Computed values

r2SCAN0 run on tetragonal Al4NPAs2 (space group I-42m, No. 121) finished: calculated band gap = 2.20 eV
LDA run on monoclinic Pb2MgCdSn2Se6 (space group C2, No. 5) finished: volume = 25.3 Å³ per atom